First-principles data

CCHCHCHCHC* dissociation to 2 CHCHC* on Ru(10-15)
functional: rev-vdW-DF2
C–C separation in the transition state of the bond undergoing scission: 1.92 Å
absolute value of the transition-state imaginary frequency, frozen slab: 470 cm^-1
q$_{ads}$(TS), net Bader charge: -1.35 e
ZPE difference between transition state and initial state: -0.06 eV

the reaction CH2C(O)CHCO* → CH2C(CH)O* + CO* on Rh(111)
functional: rev-vdW-DF2
C–C separation in the transition state of the bond undergoing scission: 1.83 Å
absolute value of the transition-state imaginary frequency, frozen slab: 445 cm^-1
q$_{ads}$(TS), net Bader charge: -0.62 e
ZPE difference between transition state and initial state: -0.07 eV